amorphous InGaZnO4, In atom (with a share of the trapped electrons; neighbours O at 2.06, 2.14 and 2.25 Å; nearest metal Ga at 2.68 Å; 2.27 Å from the defect) at an O vacancy (charge 0; the missing O was bonded to 1 In, 1 Ga and 2 Zn; nearest metals Ga at 1.8 Å, In at 2.3 Å, Zn at 2.5 Å, Zn at 2.5 Å and Zn at 3.2 Å) / HSE06 ΔSCF on r2SCAN geometries (remark: not checked against measurements; a learned potential made the glass) / E_B(In 3d) − ⟨E_B(In 3d, defect-free film)⟩: 0.07 eV
amorphous SiCN:H with a hydrogen content of 21 at.% (simulation cell Si46N32C26H28), one CH4 molecule, one simulation cell's bottleneck, Si8C4N4 ring, centered 1.51 Å from the closest atom of the pristine glass, closest contact H···H = 1.81 Å / transition-state theory on r2SCAN+rVV10 (remark: not checked against measurements; the glass is a bond-switching model; for the intact gas, which may also react with the glass; uncertain by an order of magnitude or more; a real film may be far more permeable) / log10(P in mol/m/s/Pa) for the given cell, dilute-gas regime, 25 °C: -58.7 / log10(P in mol/m/s/Pa) for the given cell, dilute-gas regime, 200 °C: -42.7 / log10(P in mol/m/s/Pa) for the given cell, dilute-gas regime, 400 °C: -34.5
bare α-Al2O3(0001), surface O atom (bonded to 2 Al, and to Si of the adsorbate; 0.3 Å above the adsorbate-free surface's top heavy atom) beside reacted SiH3(NEt2) (split into C4H12NSi (on Al and O) and H (on Al)), coverage 0.73 per nm² / r2SCAN ΔSCF on r2SCAN+rVV10 geometries (remark: its lab check passed, but had no case like this; other products may be lower) / O 1s core-electron binding energy (CEBE) from the adsorbate-free substrate's vacuum level on a scale anchored to one measured line: 536.91 eV / O 1s BE shift from the substrate signal: 1.57 eV / initial-state O 1s chemical shift referenced to the substrate signal: 1.49 eV / O 1s core-level shift from the substrate line (final-state part only): 0.08 eV
a-HfO2 with 6.7 F/nm², ligand transfer F* + SiHCl(CH3)2 → H* + SiFCl(CH3)2, which hands H to a top Hf atom (originally bonded to 5 F and 1 O), 1.19 nm² slab cell / ωB97M-V//r2SCAN+rVV10 (remark: r2SCAN+rVV10 missed its lab check on barriers; a higher saddle may lie on the way; one patch of a glass that a learned potential made; the barrier may be largely the molecule's release from another site; the surface is metastable, as it has a lower form) / energy barrier from the adsorbed state: 1.50 eV / transition-state energy vs. reactants at infinite separation: 0.42 eV / reverse activation energy from the adsorbed products: 0.23 eV / effective barrier including desorption, defined as the largest rise from any state to a later state: 1.76 eV
Cl-transfer step from adsorbed SiH3Cl to the Mo(111) surface, SiH3Cl* → SiH3* + Cl* / rev-vdW-DF2 (remark: it probably has a faster way to split) / Si-Cl bond length in the transition state (breaking bond): 2.49 angstrom / magnitude of the imaginary frequency at the transition state in the rigid-slab approximation: 112 1/cm / net adsorbate charge at the transition state from Bader analysis: -0.90 e / ΔZPE‡ (forward): -0.01 eV
wurtzite GaN with B on 8.33% of the cation sites, (0001) film at +2% biaxial strain, one quasi-random Ga44B4N48 cell, single domain / DFT (r2SCAN) (remark: the same calculation in r2SCAN+rVV10 missed its lab check) / substrate-clamped piezoelectric constant d33,f in the out-of-plane direction: 2.28 pm/V
CH3N(C)CH2CNC adsorbed on Ni(111) / rev-vdW-DF2 / total net Bader charge summed over the adsorbate atoms: -0.88 e / adsorption-induced work function change at a coverage of one adsorbate per 0.85 nm²: -1.19 eV / highest-frequency harmonic mode of the adsorbate: 3046 1/cm
Si(110):H (one H per top Si atom) after 9.6 nm⁻² of the H is displaced by Br, reaction H(surface) + 1/2 Br2(g) → Br(surface) + 1/2 H2(g), 1.25 nm² slab cell / RPBE//r2SCAN+rVV10 (remark: r2SCAN+rVV10 missed its lab check on metals; a rebuilt layer, which a real surface needn't reach) / cumulative average reaction energy up to this coverage, starting from zero: -0.74 eV